## rhombohedral C$_{4}$Cl$_{3}$CoO$_{4}$Pb in R3
HSE06+D3 results
cell volume per atom: 21 Å^3/atom